Simulation summary

| formula | space group | system | functional | remark | result |
|---|---|---|---|---|---|
| 2H-WSe2 | P63/mmc | Re on W's site | HSE06 hybrid DFT | - | highest stable charge q 1 e |
| rutile GeO₂ | No. 136 | substitutional Br impurity at the O site (BrO) | DD-RSH-CAM | a further charge may be stable; this method missed its lab check | highest stable charge q 1 e; q_min (lowest stable charge state) 0.00 e |
| rhombohedral BaO₃Ti | - | substitutional In impurity at the Ba site (InBa) | HSE06 hybrid DFT | this method missed its lab check | highest stable charge q 1 e; q_min (lowest stable charge state) -1 e |
| bixbyite In₂O₃ | - | substitutional vanadium impurity at the In site, substitutional on Wyckoff letter d (multiplicity 24), surrounded by 6 oxygen atoms averaging 2.19 Å away | HSE06 hybrid DFT | a further charge may be stable; this method missed its lab check | highest stable charge q 2 e; q_min (lowest stable charge state) 0.00 e |
| Al₅O₁₂Y₃ garnet | - | substitutional Si impurity at the O site (SiO) | r2SCAN with HSE06 band edges | a further charge may be stable | highest stable charge q 6 e; q_min (lowest stable charge state) -2 e |
| 3R-MoS₂ | No. 160 | substitutional B impurity at the Mo site (BMo) | DD-RSH-CAM | this method missed its lab check | highest stable charge q 0.00 e; q_min (lowest stable charge state) -2 e |
| calcium fluoride (CaF₂) | No. 225 | O interstitial (Oᵢ) | DD-RSH-CAM | a lower state may be missing; the carriers may be the host's own; a charge may not be stable; this method missed its lab check | highest stable charge q 2 e |
| dysprosium oxide (Dy₂O₃) | No. 206 | Cl interstitial (Clᵢ) | HSE06 hybrid DFT | a lower state may be missing; this method missed its lab check | highest stable charge q 1 e |
| wurtzite GaN | P63mc | As on N's site | r2SCAN with HSE06 band edges | a charge may not be stable | highest stable charge q 2 e |
| ordered Ga₀.₁₂₅Al₀.₈₇₅N | No. 8 | substitutional Fe impurity at the Ga site (FeGa), atomically ordered alloy | HSE06 hybrid DFT | this method missed its lab check | highest stable charge q 1 e; q_min (lowest stable charge state) -1 e |
| wurtzite CdS | - | substitutional Si impurity at the S site (SiS) | r2SCAN+rVV10 with HSE06 band edges | a further charge may be stable | highest stable charge q 4 e; q_min (lowest stable charge state) -1 e |
| diamond (C) | - | Al interstitial (Alᵢ) | DD-RSH-CAM | a lower state may be missing; this method missed its lab check | highest stable charge q 3 e; q_min (lowest stable charge state) -2 e |
| AlSb | F-43m | Si on Al's site | HSE06 hybrid DFT | this method missed its lab check | highest stable charge q 1 e; q_min (lowest stable charge state) -1 e |
| magnesium oxide (MgO) | No. 225 | substitutional B impurity at the Mg site (BMg) | r2SCAN with HSE06 band edges | this method missed its lab check | highest stable charge q 1 e; q_min (lowest stable charge state) -1 e |
| ordered In₀.₇₅Al₀.₂₅As | No. 215 | Cr interstitial (Crᵢ), atomically ordered alloy | HSE06 hybrid DFT | a lower state may be missing; a charge may not be stable; a further charge may be stable; this method missed its lab check | highest stable charge q 2 e |
| FeSi-type RuSi | P213 | Te on Si's site | r2SCAN with HSE06 band edges | a further charge may be stable; this method missed its lab check | highest stable charge q 2 e; q_min (lowest stable charge state) 0.00 e |
| zincite (OZn) | - | substitutional Si impurity at the O site (SiO) | r2SCAN with HSE06 band edges | a further charge may be stable | highest stable charge q 4 e; q_min (lowest stable charge state) 0.00 e |
| Janus 2H WSSe monolayer (no substrate) with substitutional N_S | - | - | dielectric-dependent range-separated hybrid r2SCAN | - | highest accessible stable charge state q 1 e; q_min (stable charge states) -1 e |
| cubic BN | - | substitutional Hf impurity at the B site (HfB) | HSE06 hybrid DFT | a further charge may be stable; this method missed its lab check | highest stable charge q 1 e; q_min (lowest stable charge state) 0.00 e |
| wurtzite InN | No. 186 | substitutional Si impurity at the In site (SiIn) | DD-RSH-CAM | a further charge may be stable; this method missed its lab check | highest stable charge q 1 e; q_min (lowest stable charge state) 0.00 e |
| GeSi3 | P-4m2 | Cr on Ge's site, an ordered alloy | r2SCAN with HSE06 band edges | a further charge may be stable; a charge may not be stable; this method missed its lab check | highest stable charge q 0.00 e; q_min (lowest stable charge state) -1 e |
| wurtzite AlN | No. 186 | substitutional Ge impurity at the Al site (GeAl) | DD-RSH-CAM | this method missed its lab check | highest stable charge q 1 e; q_min (lowest stable charge state) -1 e |
| cubic AsB | - | Li interstitial (Liᵢ) | r2SCAN with HSE06 band edges | a lower state may be missing | highest stable charge q 1 e; q_min (lowest stable charge state) 0.00 e |
| 4H-CSi | No. 186 | Ti interstitial (Tiᵢ) | DD-RSH-CAM | a lower state may be missing; this method missed its lab check | highest stable charge q 4 e |